DFT results

We ran DD-r²SCANH on Nd2Zr2O7 in Fd-3m (remark: 4f levels left out) and found that its excess of the least direct gap over the band gap by DD-r2SCANH is 0.04 eV. When CdAl4As3PSe in R3m is calculated with DD-r²SCANH with spin-orbit coupling, the excess of the least direct gap over the band gap by DD-r2SCANH is 0.37 eV.